Computed values

Crystal & Space group & Case & Method & Remark & Result \\
\hline
MnAl & Pm-3m & Au substituting for Mn, 1 in 16 & r²SCAN & - & D(E) averaged from about 0.4 eV below to about 0.4 eV above E_F 0.489 states/eV per atom; spin polarization near the Fermi level -40.52 %; net spin magnetization integrated over the cell 48.58 μB; maximum spin magnetic moment on a single atom 3.469 μB \\
CoMn6Pt & P4/mmm & nickel substitutional on cobalt (Ni_Co), 1-in-4 replacement & PBEsol & doubtful & D(E) averaged from about 0.4 eV below to about 0.4 eV above E_F 0.849 states/eV per atom; spin polarization near the Fermi level -6.86 %; net spin magnetization integrated over the cell 8.78 μB; maximum spin magnetic moment on a single atom 2.591 μB \\
fluorite-type In2Pt & - & sodium substitutional on platinum (Na_Pt), 1-in-8 replacement & PBEsol & - & D(E) averaged from about 0.4 eV below to about 0.4 eV above E_F 0.403 states/eV per atom \\
LuRhSn & P31m & - & BEEF-vdW & - & D(E) averaged from about 0.4 eV below to about 0.4 eV above E_F 0.556 states/eV per atom \\
Al5RuW2 & P4/mmm & gallium substitutional on aluminum (Ga_Al) (next to 8 Al and 4 W), 1-in-20 replacement & PBEsol & - & D(E) averaged from about 0.4 eV below to about 0.4 eV above E_F 0.591 states/eV per atom \\
IrRhY2 & Fm-3m & palladium substitutional on iridium (Pd_Ir), 1-in-8 replacement & LDA & - & D(E) averaged from about 0.4 eV below to about 0.4 eV above E_F 0.437 states/eV per atom \\
Ni3Ta2 & P4/nmm & - & r²SCAN & - & D(E) averaged from about 0.4 eV below to about 0.4 eV above E_F 0.462 states/eV per atom \\
NiO4V & C2/m & - & r²SCAN & - & D(E) averaged from about 0.4 eV below to about 0.4 eV above E_F 0.199 states/eV per atom; spin polarization near the Fermi level 95.01 %; maximum spin magnetic moment on a single atom 0.926 μB \\